(110)-oriented Nb4Mo3Cr surface (P4/mmm), film 4.5 angstroms in thickness; PBEsol; surface energy: 2.80 J/m²
In3AlSb4 (P3m1), (11-20) surface, 9.1 Å film; HSE06; surface energy: 0.37 J/m²
(010)-oriented Al3B2P4As surface (Cm), film 7.1 angstroms in thickness; r2SCAN (remark: doubtful: the cell isn't fully relaxed); surface energy: 0.91 J/m²
(101)-oriented AgCuGa4 surface (P4/mmm), film 10.2 angstroms in thickness; HSE06 (remark: doubtful: it includes the strain energy of another functional's geometry); surface energy: 0.79 J/m²
(110)-oriented RuFeIr4 surface (Pmmm), film 6.5 angstroms in thickness; HSE06 (remark: doubtful: it includes the strain energy of another functional's geometry); surface energy: 2.41 J/m²
La3Co3Sb (P63/m), (0001) surface, 10.6 Å film; r2SCAN (remark: doubtful); surface energy: 1.05 J/m²
Nb2WCrC2 (P4mm), (110) surface, 8.9 Å film; PET-OMat-S (machine-learned potential); surface energy: 1.94 J/m²
(010)-oriented MnFeB2 surface (Amm2), film 8.7 angstroms in thickness; HSE06 (remark: doubtful: it includes the strain energy of another functional's geometry); surface energy: 3.04 J/m²